compound  case  method  remark  transition-state energy relative to the separately adsorbed reactants [eV]
the reaction Ru(PhEt)(chd)* + O* → Ru(chd)* + cyclo[C(CH2CH3)(O)CHCHCHCHCH]* on Ru(0001)  PhEt: ethylbenzene, chd: 1,3-cyclohexadiene  r2SCAN+rVV10//rev-vdW-DF2  the same calculation in rev-vdW-DF2 missed its lab check; the path may rise further; only an estimate, as no saddle converged  2.30
reaction Mo(N(CH3)2)* + O* → Mo(CH3NCH2)* + OH* on Mo(321)  -  r2SCAN+rVV10//rev-vdW-DF2  the same calculation in rev-vdW-DF2 missed its lab check  1.34
elementary step *AlF + *H → *Al + *HF over Rh(111)  -  rev-vdW-DF2  this method missed its lab check; only an estimate, as no saddle converged; the top lies below the separated reactants or products  2.28